First-principles data

- amorphous InGaZnO4 of low density (5.53 g/cm³), O atom (neighbours Ga at 1.88 Å (which has 4 O), Ga at 1.95 Å (4 O), Zn at 2.06 Å (4 O), Zn at 2.23 Å (5 O)), defect-free, quenched sample 2, 1 eV broadening, energy scale calibrated to ZnO's measured peak: r2SCAN with half a core hole (remark: such values missed their lab check; a learned potential made the glass) photon energy at which the O K-edge absorption cross section first reaches 0.25 Mb 532.79 eV, O K-edge XAS intensity-weighted average energy (IWAE, 528–548 eV) 538.66 eV, X-ray absorption peak energy Ep (O K edge, 1st of 2 peaks) 535.5 eV, O K-edge XAS peak position (peak 2 of 2) 540.1 eV